First-principles data

N-niobium pentoxide, -2.4% biaxial strain in the (001) plane; PET-OMat-S (machine-learned potential); E_strain 19.60 meV/atom; mean in-plane normal stress in the tension-positive convention -8.681 GPa
Ga2Hf3Ni4Sb2Zr (C2), -2.4% uniaxial strain along [001]; PBEsol; E_strain 7.473 meV/atom; uniaxial stress σ (positive in tension) -5.752 GPa
zirconium silicon telluride, two-dimensional (2D) nanosheet, +3% uniaxial strain along a shortest lattice vector, other dimensions held; r2SCAN (remark: doubtful); E_strain 11.22 meV/atom
CdSe5Sn4 (I4/m), +1.5% biaxial strain in the (001) plane, other dimensions held; PET-OMAD-S (machine-learned potential); E_strain 5.063 meV/atom; mean in-plane normal stress in the tension-positive convention 2.039 GPa
Bi2In (P6/mmm), +1.6% uniaxial strain along [1-100]; PBEsol (remark: doubtful); E_strain 0.196 meV/atom
Ag2Al6MoNi (Amm2), -3% uniaxial strain along [100]; EAM (force field); E_strain 3.288 meV/atom; uniaxial stress σ (positive in tension) -1.751 GPa
AgAl2CuTe4 (P1), +1% biaxial strain in the (001) plane; SevenNet-0 (machine-learned potential); E_strain 1.127 meV/atom; mean in-plane normal stress in the tension-positive convention 0.609 GPa
AuCa2ClO2 (R-3m), -1% biaxial strain in the (0001) plane; MACE-MPA-0+D3(BJ) (machine-learned potential); E_strain 1.523 meV/atom; mean in-plane normal stress in the tension-positive convention -1.296 GPa
HfSn4S8Se2 (C2/m), -1.5% biaxial strain in the (001) plane; SevenNet-l3i5+D3(BJ) (machine-learned potential); E_strain 2.414 meV/atom; mean in-plane normal stress in the tension-positive convention -1.176 GPa
WSSe (P3m1), -0.75% biaxial strain in the (0001) plane; PET-OMat-S+D3(BJ) (machine-learned potential); E_strain 1.754 meV/atom; mean in-plane normal stress in the tension-positive convention -1.954 GPa
F4HNa5 (C2/m), -0.5% biaxial strain in the (010) plane; PBEsol; E_strain 0.306 meV/atom; mean in-plane normal stress in the tension-positive convention -0.462 GPa
BaCu2InSSe3 (Cm), -4.5% uniaxial strain along [010], other dimensions held; PET-MAD-S 1.6 (machine-learned potential); E_strain 16.39 meV/atom; uniaxial stress σ (positive in tension) -4.960 GPa
Cu2NiSn (P4/mmm), -4.5% uniaxial strain along [110], other dimensions held; CHGNet 0.3.0 (machine-learned potential); E_strain 21.50 meV/atom; uniaxial stress σ (positive in tension) -12.51 GPa
Sr2Au2PAs (P-6m2), +2.4% uniaxial strain along [11-20], other dimensions held; MACE-MPA-0 (machine-learned potential); E_strain 4.873 meV/atom; uniaxial stress σ (positive in tension) 2.595 GPa
Pb3S4Sn (Pmm2), +2.4% uniaxial strain along [010], other dimensions held; rev-vdW-DF2; E_strain 3.914 meV/atom; uniaxial stress σ (positive in tension) 2.063 GPa
Cd3PbS4 (Pm), +0.75% biaxial strain in the (001) plane; PET-OMat-S+D3(BJ) (machine-learned potential); E_strain 0.534 meV/atom; mean in-plane normal stress in the tension-positive convention 0.431 GPa
As2Ga3N (I-4m2), +1.6% biaxial strain in the (001) plane, other dimensions held; LDA; E_strain 6.296 meV/atom; mean in-plane normal stress in the tension-positive convention 3.476 GPa
ilmenite-type zinc metasilicate (R-3), +1.2% uniaxial strain along [0001]; SOGGA; E_strain 1.006 meV/atom; uniaxial stress σ (positive in tension) 3.294 GPa
Al3As5In4Sb2 (R3m), -2.4% biaxial strain in the (10-10) plane; r2SCAN; E_strain 11.67 meV/atom; mean in-plane normal stress in the tension-positive convention -2.877 GPa
silver gallium sulfide (P3m1), +1.5% uniaxial strain along [11-20]; PET-OMat-S (machine-learned potential); E_strain -1.623 meV/atom; uniaxial stress σ (positive in tension) -0.418 GPa
HfSi5N8 (I-4), +1% biaxial strain in the (001) plane; PET-OMat-S (machine-learned potential); E_strain 1.904 meV/atom; mean in-plane normal stress in the tension-positive convention 2.822 GPa
AlPo2Tl (I4/mcm), +3% biaxial strain in the (001) plane; rSCAN; E_strain 7.415 meV/atom; mean in-plane normal stress in the tension-positive convention 1.121 GPa
IrNi5 (P-62m), +0.75% biaxial strain in the (0001) plane; MACE-MPA-0 (machine-learned potential); E_strain 1.811 meV/atom; mean in-plane normal stress in the tension-positive convention 3.271 GPa
Al2N8Sc3Y3 (R3m), +0.75% uniaxial strain along [1-100]; r2SCAN; E_strain 0.555 meV/atom; uniaxial stress σ (positive in tension) 1.989 GPa
Bi2CdK2Rb2 (R-3m), +2% biaxial strain in the (10-10) plane, other dimensions held; r2SCAN; E_strain 3.076 meV/atom; mean in-plane normal stress in the tension-positive convention 0.527 GPa
AuCuPd2Sn2 (P3m1), +1% uniaxial strain along [1-100], other dimensions held; PET-OMat-S (machine-learned potential); E_strain 0.744 meV/atom; uniaxial stress σ (positive in tension) 1.319 GPa
Ga2SSeTe (Cc), +3% shear strain between [010] and [001]; PET-MAD-S 1.6 (machine-learned potential); E_strain 1.760 meV/atom; shearing stress (τ) 0.675 GPa
CdRuNi2C (P4/mmm), +3% uniaxial strain along [100]; MACE-MPA-0 (machine-learned potential); E_strain 5.272 meV/atom; uniaxial stress σ (positive in tension) 4.504 GPa
Ge4P4Ru (P1), -2.25% uniaxial strain along [100]; MACE-MPA-0+D3(BJ) (machine-learned potential); E_strain 2.552 meV/atom; uniaxial stress σ (positive in tension) -1.984 GPa
Ge3PtSr (I4mm), -4.5% biaxial strain in the (001) plane; PET-OMat-S (machine-learned potential); E_strain 31.78 meV/atom; mean in-plane normal stress in the tension-positive convention -5.448 GPa
wurtzite indium arsenide, +4.5% shear strain between [0001] and [1-100]; GFN1-xTB (tight binding); E_strain 1.945 meV/atom; shearing stress (τ) 0.497 GPa
Hf4N6NbTi (P3m1), +3.6% shear strain between [0001] and [1-100]; PET-OMat-S (machine-learned potential); E_strain 8.067 meV/atom; shearing stress (τ) 6.452 GPa